First-principles data

Calculations on marcasite-type RuTe2 [Pnnm, #58] (+3.6% uniaxial strain along [100], other dimensions held) with PBE yield a uniaxial stress (+ tensile, − compressive) of 5.481 GPa.
With PBE, we obtain for stannite Cu2MnSnS4 [I-42m, #121] (-1.5% uniaxial strain along [100]) (remark: doubtful) a uniaxial stress (+ tensile, − compressive) of -0.357 GPa.
Calculations on Pb1 Pd2 Y2 [P4/mbm, #127] (-0.5% uniaxial strain along [001]) with PBEsol yield a uniaxial stress (+ tensile, − compressive) of -0.374 GPa.
With PBEsol, we obtain for FeSi-type CoSi (-4.5% uniaxial strain along [110]) (remark: doubtful) a uniaxial stress (+ tensile, − compressive) of -16.58 GPa.
Calculations on Ge1 Ru1 [Pm-3m, #221] (+2.4% uniaxial strain along [001], other dimensions held) with LDA yield a uniaxial stress (+ tensile, − compressive) of 10.04 GPa.
Calculations on rutile SnO2 [P42/mnm] (+1.5% uniaxial strain along [100], other dimensions held) with PBEsol yield a uniaxial stress (+ tensile, − compressive) of 3.394 GPa.
Calculations on Ge2 N4 Si1 [Pm, #6] (+2% uniaxial strain along [010], other dimensions held) with LDA yield a uniaxial stress (+ tensile, − compressive) of 8.831 GPa.
With PBEsol, we obtain for beta-Ge3N4 [P63/m] (+2.4% uniaxial strain along [1-100]) a uniaxial stress (+ tensile, − compressive) of 5.140 GPa.
Calculations on ordered WSe0.25Te1.75 [P3m1, #156] (-3% uniaxial strain along [1-100], other dimensions held) with rev-vdW-DF2 yield a uniaxial stress (+ tensile, − compressive) of -4.705 GPa.
Calculations on La1 Na2 Nd1 O4 [I-4m2, #119] (+3% uniaxial strain along [110]) with PBEsol (remark: doubtful: the cell may not be fully relaxed) yield a uniaxial stress (+ tensile, − compressive) of 3.247 GPa.
With PBE+D3(BJ), we obtain for S3 Se3 Sn2 Ti1 [P3m1, #156] (-0.8% uniaxial strain along [1-100]) a uniaxial stress (+ tensile, − compressive) of -0.785 GPa.
Calculations on ordered Mg0.25Cd0.75O [P3m1, #156] (+1% uniaxial strain along [0001]) with PBE yield a uniaxial stress (+ tensile, − compressive) of 0.853 GPa.
With PBEsol, we obtain for Nb4C3Si MAX phase (-3% uniaxial strain along [0001], other dimensions held) a uniaxial stress (+ tensile, − compressive) of -11.96 GPa.
With SCAN, we obtain for cubic AlF3 (+3% uniaxial strain along [001], other dimensions held) a uniaxial stress (+ tensile, − compressive) of 8.911 GPa.
Calculations on Cu1 I2 P2 Ru2 [F-43m, #216] (+1% uniaxial strain along [111]) with PBE (remark: doubtful) yield a uniaxial stress (+ tensile, − compressive) of 0.890 GPa.
Calculations on Br4 Cu1 Ga1 [C2/m, #12] (+0.5% uniaxial strain along [010]) with PBE+D3(BJ) (remark: doubtful) yield a uniaxial stress (+ tensile, − compressive) of 0.143 GPa.
Calculations on Cu1 Hf1 N2 [P3m1, #156] (-1.5% uniaxial strain along [0001]) with LDA (remark: doubtful) yield a uniaxial stress (+ tensile, − compressive) of -4.993 GPa.
With PBEsol, we obtain for Al4 Cu1 Ru1 [P2_1/m, #11] (+3% uniaxial strain along [001], other dimensions held) (remark: doubtful) a uniaxial stress (+ tensile, − compressive) of 5.433 GPa.
Calculations on Ge1 Sn2 Te3 [P-3m1, #164] (-1% uniaxial strain along [0001]) with PBEsol yield a uniaxial stress (+ tensile, − compressive) of -0.399 GPa.
Calculations on Ir3 O8 Ta1 [Cmmm, #65] (-2.25% uniaxial strain along [001], other dimensions held) with PBE yield a uniaxial stress (+ tensile, − compressive) of -10.98 GPa.
Calculations on Bi1 Ge2 Sb3 Te8 [Cm, #8] (+1.5% uniaxial strain along [010]) with SevenNet-l3i5 (machine-learned potential) yield a uniaxial stress (+ tensile, − compressive) of 0.342 GPa.
Calculations on ordered Sr0.5Ca1.5HgSn [P-4m2, #115] (-1.5% uniaxial strain along [001]) with PBE yield a uniaxial stress (+ tensile, − compressive) of -1.002 GPa.
Calculations on ordered In0.5Ga0.25Al0.25Sb [Pmm2, #25] (+2% uniaxial strain along [010], other dimensions held) with LDA yield a uniaxial stress (+ tensile, − compressive) of 1.597 GPa.
Calculations on α-Si3N4 [P31c] (-2.4% uniaxial strain along [11-20], other dimensions held) with PBE yield a uniaxial stress (+ tensile, − compressive) of -9.886 GPa.